Task: estimate the DD-PBE0 result for CdZn5S4Se2 [P3m1] (+4.5% shear strain between [0001] and [11-20]).
Answer: theoretical electronic band gap 2.61 eV

Q: What does r²SCAN0 give for orthorhombic CsBi₂F₇ [Cmmm] (at 7.5 GPa)?
A: The theoretical electronic band gap is 5.91 eV.